First-principles data

| Formula | Case | Method | Remark | QCC C_Q for In-115 [MHz] |
|---|---|---|---|---|
| InGaZnO₄ in a low-density amorphous state at 5.53 g/cm³ | In atom (bonded to 6 O; 3.04 Å from the defect) at interstitial H (charge +1; as a hydroxyl; nearest metals Zn at 2.4 Å, Ga at 2.5 Å, Ga at 2.5 Å, In at 2.6 Å and In at 3.0 Å) | HSE06 on r2SCAN geometries | such values missed their lab check, which had only other elements; a learned potential made the glass | 154 |